DFT results

r2SCAN+rVV10 run on free-standing (110) film of 3 cation layers cut from zinc blende (F-43m) AlN, indexed on a 4.4 × 4.4 × 4.4 Å cell, bare (remark: not checked against measurements) finished: diagonal component of the surface stress tensor along the 3.08 Å cell edge (tension positive) = -1.52 N/m, diagonal component of the surface stress tensor perpendicular to the 3.08 Å lattice vector (tension taken as positive) = 0.88 N/m, magnitude of the surface shear stress along the 3.08 Å cell edge = 0.01 N/m